At the r2SCAN level, the Frank partial of interstitial type in GaAs (F-43m) (Burgers vector 1/3⟨111⟩, line along ⟨110⟩, fault plane (111), core structure: 5/7 ring, with every atom fourfold, dipole array with cores 20 Å apart) (remark: not checked against measurements; the cell has little or no gap, so it may not be converged) shows a smallest Ga-As bond distance at the Ga core of 2.38 Å, a maximum Ga–As bond length at the Ga core of 2.68 Å, a length of the shortest gallium-gallium bond at the Ga core of 2.52 Å and a longest Ga–Ga bond length in the Ga dislocation core of 2.58 Å.